DFT results

| Crystal | Symmetry | Method | Volume [Å³ per atom] |
|---|---|---|---|
| Ni$_{2}$IrTa | No. 123 | HSE12s | 12.9 |